Task: estimate the HSE06-D3(BJ)//r2SCAN+rVV10 result for the reaction O-H* + HfCp(NMe2)3 → O-Hf(C5H5)(NMe2)2* + HNMe2 (first ligand exchange) on hydroxylated hexagonal La2O3(0001), with 10.0 OH per nm² (1.20 nm² cell) (remark: not checked against measurements).
Answer: net energy change from isolated reactants to isolated products -1.98 eV, E_rxn at the preferred site among those considered (non-interacting reactants to non-interacting products) -2.22 eV, relative energy of the adsorbed product state before desorption (separated reactants = 0) -2.13 eV and volatile by-product desorption energy 0.15 eV

Q: What does DFT-PBEsol give for zinc blende AlN co-doped with 12.5% Mg and 12.5% Ge on the cation sites (stress-free, one quasi-random Al36Mg6Ge6N48 cell) (remark: not checked against measurements)?
A: The a-axis length is 4.422 Å.

Q: What does DFT-r2SCAN give for a Ga atom (bonded to 5 O; 3.43 Å from the defect) at interstitial H (charge +1; as a hydroxyl; nearest metals Ga at 2.3 Å, Ga at 2.8 Å, Ga at 2.9 Å, Zn at 2.9 Å and Ga at 3.1 Å) in a-Ga-Zn-O (cation ratio Ga:Zn = 5:1) (remark: such values missed their lab check; a learned potential made the glass)?
A: The C_Q(⁷¹Ga) is 23.6 MHz and the EFG tensor asymmetry is 0.89.

Q: What does DFT-r2SCAN give for an O atom (bonded to 1 Ga and 2 Zn; 3.78 Å from the defect) at an O vacancy (charge +2; the missing O was bonded to 3 Ga; nearest metals Ga at 1.8 Å, Ga at 2.2 Å, Ga at 2.5 Å, Zn at 2.9 Å and Zn at 3.8 Å) in a-Ga-Zn-O (cation ratio Ga:Zn = 1:1) (remark: such values missed their lab check; a learned potential made the glass; includes a lasting rearrangement of the glass)?
A: The ¹⁷O C_Q is 5.88 MHz and the EFG tensor asymmetry is 0.54.

Q: What does DFT-PBEsol give for C1 W1 (space group P-6m2) (WC-type structure, under a constant hydrostatic pressure of 4 GPa, in tension along [0001], other stresses relaxed, stress and strain counted from the hydrostatic state) (remark: past the first instability in r2SCAN)?
A: The true tensile stress at 30% strain is 113.2 GPa, the true tensile stress at 32.5% strain is 112.0 GPa and the true tensile stress at 35% strain is 109.8 GPa.

Q: What does r2SCAN-D4//ωB97X-D3(BJ) give for the gas-phase reaction Hf(CH3O)(MeCp)2(CH3) + cyclo[NHSiH2NHSiH2] → Hf(NHSiH2NHSiH2(cyclo[C(CH3)CHCHCHCH]))(CH3O)(MeCp)(CH3) (second reactant: a molecular model of a silazane ring of two Si; surface modeled: silicon nitride) (remark: not checked against measurements; the new group bends back onto the metal, which a surface may not allow; a structure keeps a stray imaginary mode)?
A: The enthalpy of reaction at 298 K is 0.3 kJ mol⁻¹.

Task: estimate the PW6B95-D3(BJ)//ωB97X-D3(BJ) result for BCl(CH2CH3)2 + Zn(C2H5)2 → B(CH2CH3)3 + Zn(C2H5)Cl (gas-phase ligand exchange) (remark: not checked against measurements).
Answer: enthalpic barrier at 298 K from infinitely separated reactants along the singlet reaction path 1.8 kJ mol⁻¹

Q: What does rev-vdW-DF2//r2SCAN+rVV10 give for hexafluoroacetylacetone (enol) adsorbed on GaN(0001), with NH2 on three in four of the top Ga atoms and NH3 on the rest (coverage 0.95 per nm², reacted: split into C5HO2F6 (unbound) and H (on N), 1 O-H bond opened) (remark: not checked against measurements; the slab has an unscreened polarization field; other products may be lower)?
A: The energy change on reactive adsorption of the gas-phase molecule (negative if exothermic) is -1.15 eV.

Task: estimate the optB88-vdW//rev-vdW-DF2 result for Ni(CH2CHCH2)2 on Ni-terminated δ-Ni2Si(100) (b < a < c setting) with 6.7 CH3 nm⁻² preadsorbed (1.05 nm² cell) (remark: the same calculation in rev-vdW-DF2 missed its lab check on clean surfaces).
Answer: chemisorption or physisorption energy (negative if bound) -0.66 eV

Q: What does r2SCAN+rVV10 give for the band of the Si-O stretch of O bonded to Hf and Si (mixed with the antisymmetric Hf-O stretch of O bonded to Hf and Si; the lower in wavenumber of 2 such; one mode per cell) at the reacting site after the step Hf-O-H* + SiMe3(NMe2) → Hf-O-SiMe3* + HNMe2 (earlier: HfCl4 binds at O-H and loses Cl as HCl, then H2O replaces the grafted group's Cl with OH, releasing HCl (three times)) on (101) surface of α-cristobalite SiO2 with 4.9 Q³ silanols/nm² (1.6 nm² cell) (remark: such values missed their lab check in r2SCAN+rVV10; the product may have lower forms)?
A: The ω_harm is 931 cm⁻¹ and the harmonic frequency with H replaced by D is 930 cm⁻¹.

Q: What does transition-state theory on HSE06-D3(BJ)//r2SCAN+rVV10 give for the reaction SiH3CH3(g) → SiH3* + CH3* (dissociative adsorption) at two top atoms that face each other across a trough (bare Si and bare Si) on otherwise H-covered Si(110) (1.25 nm² cell) (remark: r2SCAN+rVV10 missed its lab check on barriers)?
A: The log10 of the rate coefficient in s⁻¹ for crossing the barrier out of the adsorbed state at 800 °C is 8.1 and the log10 of the rate coefficient in s⁻¹ for crossing the barrier out of the adsorbed state at 1000 °C is 8.5.

Q: What does r2SCAN+rVV10 give for a free-standing (110)-cut membrane of rutile-structured TiO2 (P42/mnm) comprising 6 cationic layers (2×1 cell, bare, doped with 1 Ca for Ti and 1 O vacancy per 38 Å² cell, dopants in the middle layers) (remark: not checked against measurements)?
A: The average effective coordination number (ECN) of calcium atoms is 5.4, the mean distance from Ca to its bonded neighbours is 2.271 Å, the average net Bader charge per Ca atom is 1.58 e, the shortest Ca–vacancy distance d(Ca–V_O) is 1.34 Å and the mean bond-vector change far from the dopant atoms is 0.02 Å.